When one impact of a neutral 35 eV Ar atom on (100)-oriented Si slab with a 2×1 reconstruction and every dimer atom singly terminated by Br (incident along the normal, aimed at a point 0.1 Å from the middle of the widest gap between the top atoms, on a line that passes 1.90 Å from Si 1.2 Å below the top and 0.15 Å from Si 2.5 Å below the top, slab at 0 K, at the moment of the greatest force on the projectile) is calculated with PBEsol on r2SCAN geometries (remark: not checked against measurements; one trajectory, not a mean), the relative potential energy (reference: substrate at rest, projectile far from the surface) is 17.13 eV. When the Ru-Al compound RuAl [Pm-3m, No. 221] (under (112)[-1-11] shear, all other stress components relaxed) is calculated with r2SCAN (remark: past the first instability in r2SCAN), the true stress in shear at 24.5% strain is 18.0 GPa, the true stress in shear at 25.4% strain is 17.7 GPa, the true stress in shear at 26.2% strain is 17.2 GPa and the true stress in shear at 28% strain is 16.0 GPa. When gallium arsenide (GaAs) [F-43m, No. 216] ([111] compression with full transverse and shear relaxation) is calculated with PBEsol, the compressive Cauchy stress at a compressive strain of 12% is 15.1 GPa, the compressive Cauchy stress at a compressive strain of 14% is 17.2 GPa, the compressive Cauchy stress at a compressive strain of 16% is 18.7 GPa and the compressive Cauchy stress at a compressive strain of 18% is 19.5 GPa. We ran r2SCAN+rVV10 on SiMe3Cl adsorbed on bare Si0.5Ge0.5(100), with buckled dimers (p(2×2)) (not dissociated, surface concentration 0.82E14 cm-2) (remark: one random arrangement of the alloy; at best metastable, as a reacted form is lower in r2SCAN+rVV10) and found that its E_def,surf is 0.12 eV, its deformation energy of the adsorbate is 0.08 eV, its interaction energy between the deformed adsorbate and the deformed surface is -0.88 eV and its E_ads,nl (nonlocal dispersion part of the adsorption energy) is -0.34 eV. When Ge on Ti's site in TiSi2 [Cmcm] is calculated with RPBE + defect scattering theory (remark: not checked against measurements), the Δρ_0,avg/c in the dilute limit is 53.0 μΩ cm per at.%. When substitutional cadmium on the silicon site in beta-Si3N4 (lowest formation energy configuration for each q) is calculated with HSE06 (remark: the spin is unsure; the supercell may bias an open shell's anisotropy; not checked against measurements), the P_min (q = 0), lowest principal value of the elastic dipole tensor P_ij (P > 0 for expansion) is 17.6 eV, the second-largest principal component of the elastic dipole tensor for charge state 0 (positive if the defect expands the lattice) is 26.1 eV and the largest eigenvalue of the defect force-dipole tensor at charge 0 (positive when the defect expands the lattice) is 31.6 eV. When an oxygen vacancy defect in anatase (TiO2) (charge +2, atom: Ti with 5 O at 1.80 to 1.93 Å, 1.8 Å from the defect) is calculated with r2SCAN, the ground-state partial charge on titanium from Bader analysis is 2.28 e and the defect-induced change in the Bader charge on titanium is -0.05 e. We ran r2SCAN on an In atom (with a share of the trapped electrons; neighbours O at 2.14, 2.18, 2.32, 2.33 and 2.36 Å; nearest metal Ga at 2.64 Å; 5.54 Å from the defect) at an O vacancy holding one H (charge -1; as H on metal; the missing O was bonded to 2 In and 1 Ga; nearest metals In at 1.8 Å, In at 2.2 Å, Ga at 2.9 Å, Ga at 3.2 Å and Ga at 3.2 Å) in amorphous In-Ga oxide (In:Ga = 2:1) (remark: a learned potential made the glass; it may ionize in a larger cell; metals trap two of the electrons, and in HSE06 such forms are almost never as stable as charge +1) and found that its additional s electron count in the atom's sphere compared with its defect-free value is 0.10. We ran dielectric-dependent range-separated hybrid r2SCAN on B interstitial inside the layer of free-standing monolayer 2H-MoS2 (remark: the same atoms are lower as another defect; such values missed their lab check) and found that its transition level ε(+1/0) measured from the VBM is 1.46 eV, its transition level ε(+1/0) measured down from the CBM is 1.29 eV, its vacuum-aligned ε(+1/0) is -5.20 eV, its transition level ε(0/-1) measured from the VBM is 2.19 eV, its transition level ε(0/-1) measured down from the CBM is 0.56 eV and its vacuum-aligned ε(0/-1) is -4.47 eV. When the reaction Sn* + 4 F* + Sn(acac)2(g) → Sn vacancy + SnF3(acac)(g) + SnF(acac)(g) at a top Sn atom (originally bonded to 5 O and 1 F) on fluorine-terminated rutile SnO2(110) at 9.3 F nm⁻² (1.29 nm² supercell) is calculated with r2SCAN+rVV10 (remark: this method missed its lab check on which materials etch; sensitive to the slab's thickness), the energy change of the overall reaction per etched atom is 5.21 eV. When hafnium atoms randomly occupying silicon lattice sites in hafnium silicide (HfSi) [Pnma, No. 62] (concentration 12% on the silicon sublattice, 6.2 per 100 sites overall, frozen ions, orientationally averaged) is calculated with r2SCAN + Kubo-Greenwood on PBEsol geometries (remark: not checked against measurements; spin-orbit coupling, which is left out, would probably raise it), the ρ_res is 172 uOhm cm and the residual electrical resistivity normalized by defect concentration is 28 μΩ cm per % of sites. When the gas-phase dissociation SbPhCl2⁺ → SbPhCl⁺ + Cl is calculated with ωB97M-V//ωB97X-D3(BJ) (remark: not checked against measurements), the dissociation energy at 0 K is 1.80 eV. We ran HSE06 on r2SCAN+rVV10 geometries on monoclinic (P21/c) Hf0.5Zr0.5O2 with Y on 12.5% of the cation sites, Ti on 6.25% of the cation sites and compensating vacancies on 3.12% of the O sites (stress-free, one quasi-random Hf13Zr13Y4Ti2O62 cell) (remark: not checked against measurements) and found that its E − E_Pca2_1 is -42.4 meV per formula unit. When interstitial O in amorphous In-Zn oxide (In:Zn = 1:1) (at a site where it rests at charge 0 as a peroxide ion, with O bonded to Zn at 1.98 Å, Zn at 2.10 Å, In at 2.62 Å, and O bonded to Zn at 2.03 Å, In at 2.11 Å, Fermi level at the conduction band minimum, against ½O2) is calculated with HSE06 (remark: a learned potential made the glass; not checked against measurements, and a related check on crystals missed; a single hole may be bound too weakly; one site in one model), the charged-state formation energy (q = -1) is 1.00 eV. When the reaction Hf(NEtMe)4 → C12H31HfN4* + H* (by C-H scission; Hf(NEtMe)4 = tetrakis(ethylmethylamido)hafnium) on pristine Cu(111) (surface cell area 1.48 nm²) is calculated with r2SCAN+rVV10, the C–H separation at the saddle point for the bond that breaks is 1.64 Å, the lower bound on ν_imag of the transition state is 799 1/cm and the zero-point vibrational energy (ZPVE) correction to the transition-state energy vs separated reactants is -0.14 eV. We ran r2SCAN+rVV10 on a rearranged, otherwise bare β-Ga2O3(010) slab with H adatoms at an areal density of 20.4 nm⁻² (1.37 nm² supercell) (remark: a rebuilt layer, which a real surface needn't reach) and found that its no. of broken back bonds (whole cell) is 22. We ran r2SCAN on O-deficient site (V_O) with added H close to the a-SiO2/a-InGaZnO4 interface (0.3 Å deep in a-SiO2, measured from interface 1) (remark: one site in one model; the passivant doesn't stay bonded at the defect; its depth differs with its charge; the same calculation in HSE06 missed its lab check) and found that its (+3/+1) charge transition level above the VBM of amorphous InGaZnO4 is 1.12 eV. We ran LAK on r2SCAN geometries on a Zn atom (bonded to 5 O; 2.60 Å from the defect) at interstitial H (charge +1; as a hydroxyl; nearest metals Zn at 2.5 Å, Zn at 2.6 Å, Zn at 2.6 Å, Zn at 2.9 Å and Zn at 3.0 Å) in amorphous indium gallium zinc oxide with an atomic ratio of In:Ga:Zn = 1:1:2 (remark: such values missed their lab check; a learned potential made the glass; includes a lasting rearrangement of the glass) and found that its ⁶⁷Zn NQCC (C_Q) is -27.8 MHz. When Cs adatom on a free-standing 1H-TaS2 monolayer containing a single top-layer S vacancy (adsorbed from above) is calculated with rev-vdW-DF2 (remark: the same calculation in r2SCAN+rVV10 missed its lab check), the Δz from the sheet mid-plane (positive upward) is 3.15 Å. When the reaction CH3CCH* → CH2CCH* + H* on Al-terminated θ-CuAl2(001) is calculated with RPBE//rev-vdW-DF2 (remark: not checked against measurements), the reaction energy E_rxn, non-interacting separate adsorbates is 0.32 eV. When the •Si≡O3 defect near the interface of SiO2 on Si-strained Si0.5Ge0.5(001) (3.6 Å into the amorphous SiO2 from interface 2, total charge 0, reaction: Si• + H2 → Si-H + H) is calculated with r2SCAN+rVV10 + transition-state theory with a kT/h prefactor (remark: one path at one site in one model; the same calculation in HSE06 missed its lab check), the log10 k_f (k_f in s⁻¹, ZPE-corrected) at 125 °C is 8.5 and the log10 k_f (k_f in s⁻¹, ZPE-corrected) at 400 °C is 10.5. We ran r2SCAN ΔSCF on r2SCAN+rVV10 geometries on a C atom (bonded to H, O and 2 C) of intact adsorbed AlMe2(OiPr) on AlN(0001) with 75% NH2 and 25% NH3 on the top-layer Al sites (adsorption density 1.00 nm⁻²) (remark: not checked against measurements; the slab has an unscreened polarization field) and found that its ΔE_B(C 1s) relative to C bound to H, O and 2 C in the free Me2Al(OiPr) molecule is -1.54 eV, its initial-state part of the C 1s shift (relative to C bonded to H, O and 2 C in gaseous AlMe2(OiPr)) is -0.60 eV and its final-state (screening) part of the C 1s shift (relative to C bonded to H, O and 2 C in gaseous AlMe2(OiPr)) is -0.94 eV. When a Mo atom (bonded to 6 C) of intact adsorbed Mo(CO)6 on clean (110) surface of NiAl (adsorption density 1.08 nm⁻²) is calculated with r2SCAN ΔSCF on r2SCAN+rVV10 geometries (remark: not checked against measurements; at best metastable, as a reacted form is lower; less sure for a transition metal in a compound), the vacuum-referenced Mo 3d5/2 binding-energy shift from Mo bonded to 6 C in gas-phase molybdenum hexacarbonyl (using the adsorbate-free surface's work function) is -1.42 eV, the initial-state part of the Mo 3d5/2 shift (relative to Mo bonded to 6 C in gaseous hexacarbonylmolybdenum, after adding the adsorbate-free surface's work function) is 0.89 eV and the final-state (screening) part of the Mo 3d5/2 shift (relative to Mo bonded to 6 C in gaseous hexacarbonylmolybdenum, after adding the adsorbate-free surface's work function) is -2.31 eV. We ran r2SCAN+rVV10 on the reaction Al-O + HF → Al-F + H-O of one molecule with one Al-O bond in Zr2Al2O7 in the amorphous state (at one 1.78 Å bond picked as typical, with the attacked Al bonded to 5 O, and the leaving O to 2 Al and 1 Zr at angles of 95° and 136° to the bond, in the product) (remark: a learned potential made the glass; other bonds change too; the molecule falls apart with no barrier; the attacked bond doesn't fully break) and found that its Bader effective charge of the Al being attacked is 2.50 e, its QTAIM charge of the leaving O atom is -1.50 e, its QTAIM charge of the molecule's F atom is -0.90 e and its atoms-in-molecules (AIM) net charge of the transferred hydrogen is 0.66 e. We ran PBEsol on perovskite SrTiO3 with 1 Ba for Sr in 4 formula units ((001) film clamped to the lattice of LaNiO3, space group Cmm2, pseudocubic axes a ≤ b) (remark: not checked against measurements; for one orientation of the dopants) and found that its a-axis lattice constant is 3.796 Å, its unit-cell edge length b is 3.796 Å, its cell length c is 4.084 Å, its V/f.u. is 58.84 Å^3 and its mean angle subtended at a shared anion by adjacent octahedral cations is 169.3 degrees. We ran optB88-vdW//r2SCAN+rVV10 on the reaction [C4H9S]* + MoCl5 → Cl* + [C4H9S]MoCl4* at a full inhibitor layer of butanethiol (bound by BuSH → C4H9S* + ½ H2; 5.9 per nm²), less one molecule per cell, on pristine Mo(110) (surface cell area 1.54 nm²) (remark: not checked against measurements; other bonds change too; the separated products may be too high) and found that its reaction energy including product desorption, relative to the separated reactants is 0.87 eV. We ran HSE06 (partly with r2SCAN force constants) + T-matrix and Boltzmann transport on a substitutional cerium atom in cubic diamond (C) (+2 charge state, 1 × 10²⁰ defects per cm³, at 300 K within the relaxation time approximation, excluding scattering by free carriers) (remark: the same calculation in r2SCAN missed its lab check on dopants that give free carriers; from a small supercell, whose images affect the defect strongly) and found that its cut-off frequency below which phonon modes account for 50% of the lattice heat conduction is 12 THz and its MFP at the 50% point of the phonon thermal conductivity accumulation function is 110 nm. We ran r2SCAN + T-matrix and Boltzmann transport on Sn on P's site in zinc-blende GaP [F-43m] (charge -1, no free-carrier scattering) (remark: this method missed its lab check on dopants that give free carriers; the defect's scattering is probably a little low) and found that its concentration of defects at which the phonon thermal conductivity at 300 K falls by 10% is 1.6e+18 cm^-3 and its concentration of defects at which the phonon thermal conductivity at 300 K falls by 50% is 3.7e+19 cm^-3. We ran DD-r2SCAN on a carbon vacancy defect complexed with substitutional phosphorus on the silicon site in 3C-SiC (lowest formation energy configuration for each q) (remark: not checked against measurements) and found that its P_min (q = 0), lowest principal value of the elastic dipole tensor P_ij (P > 0 for expansion) is -19.3 eV, its second-largest principal component of the elastic dipole tensor for charge state 0 (positive if the defect expands the lattice) is -1.5 eV and its largest eigenvalue of the defect force-dipole tensor at charge 0 (positive when the defect expands the lattice) is 12.3 eV. We ran r2SCAN + a Boltzmann size-effect model on yttrium cobalt boride (YCo2B2) [I4/mmm, No. 139] ((110) surface orientation, [1-10] transport direction, no grain boundaries, purely diffuse surface scattering) (remark: not checked against measurements; its bulk resistivity comes from a calculation that missed its lab check) and found that its ρ(295 K) of a square wire, w = h = 5 nm is 56.5 uOhm cm, its ρ(295 K) of a square wire, w = h = 10 nm is 35.4 uOhm cm and its ρ(295 K) of a square wire, w = h = 20 nm is 24.6 uOhm cm. When an oxygen vacancy defect complexed with a germanium vacancy defect in argutite (GeO2) (lowest formation energy configuration for each q) is calculated with r2SCAN (remark: the supercell may bias an open shell's anisotropy; not checked against measurements), the change in formation energy per unit tensile biaxial strain in the (001) plane for charge state -1 with the Fermi level at the valence band maximum is -148 meV/%, the dE_f/dε for uniaxial stress ∥ [100] (ε > 0 in tension, q = -1, E_F = E_VBM, min. over orientations) is -39 meV/% and the maximum strain derivative of the defect formation energy over orientations, uniaxial tension along [100], charge state -1, Fermi level at the VBM is -39 meV/%. We ran RPA@PBEsol on r2SCAN+rVV10 geometries on the AbA-CaC stacking configuration of an R-type WS2-on-MoS2 bilayer (site letters run upward, cations lowercase and anions uppercase, layers constrained to equal in-plane lattice constants) (remark: not checked against measurements; sensitive to the layer spacing, which this method didn't relax) and found that its energy measured from that of the AbA BcB registry is -0.71 meV per unit cell.